Cu(111) with adsorbed Si(CH3)3; RPBE//rev-vdW-DF2 (remark: the same calculation in rev-vdW-DF2 missed its lab check); E_f [CH4(g)/SiH4(g)/H2(g) reference]: 1.42 eV